DFT results

r2SCAN+rVV10 gives a single H adatom on Pt(111) (remark: the program warned about an electronic state) a shortest distance to an Pt atom at the transition state of the lowest-barrier hop of 1.77 angstrom, a height above the topmost atom of the clean surface at the saddle point of the lowest-barrier hop of 1.00 angstrom, a QTAIM (Bader) charge at the saddle point of the lowest-barrier hop of -0.02 e and an absolute Hirshfeld spin moment of the adatom at the saddle point of the easiest hop of 0.00 μ_B.
r2SCAN+rVV10 gives a single Co adatom on one pseudomorphic layer of Pt grown on Ru(0001) (remark: the added element's arrangement is assumed) a shortest distance to an Pt atom at the transition state of the lowest-barrier hop of 2.41 angstrom, a height above the topmost atom of the clean surface at the saddle point of the lowest-barrier hop of 1.94 angstrom, a QTAIM (Bader) charge at the saddle point of the lowest-barrier hop of 0.60 e and an absolute Hirshfeld spin moment of the adatom at the saddle point of the easiest hop of 2.44 μ_B.